DFT results

When YTe5 (space group Cmcm, #63) is calculated with r2SCAN+rVV10, the mean plasma frequency ω_p,∥ parallel to the layers is 6.96 eV.
We ran r2SCAN with independent particles and r2SCAN's gap on CsLuF4 (space group P2_1/c, #14) (gap: own, wavelength: 589, thickness: 500) and found that its IPA optical dielectric constant is 2.32.
When Cs2LiScI6 (space group P-3m1) is calculated with the Bethe-Salpeter equation (on r2SCAN's bands), the total oscillator strength of the lowest bright exciton is 0.23 per nm³, the exciton singlet–triplet splitting is 34.1 meV, the oscillator strength f of the lowest-energy bright exciton, maximized over light polarization is 0.3 per nm³, the BSE binding energy of the lowest singlet exciton is 0.862 eV and the energy separation from S_1 to the first bright excitonic state is 171 meV.
We ran strained cells' stresses (r2SCAN+rVV10) on ZnBeI4 (space group I-4, #82) (temperature: 300, bands: hse06, carriers: holes, doping: 19) and found that its longitudinal modulus used as AMSET input is 29 GPa.